Calculated properties

PET-OMAD-S (machine-learned potential) run on Au8Zn2Sn [C2/m, No. 12] finished: volume per atom = 17 Å^3/atom